Computed values

DFT (PBEsol) predicts that a substitutional tellurium dopant in Si (+1 charge state with 1 unpaired e⁻) (remark: from a small supercell, whose images affect the defect strongly; sensitive to a small gap between the defect's levels) has a Te self-force constant along the softest principal axis of 8.1 eV/Å², an intermediate principal value of the onsite force-constant tensor Φ_ii of the tellurium atom of 8.1 eV/Å² and an on-site IFC of Te (stiffest axis) of 8.8 eV/Å².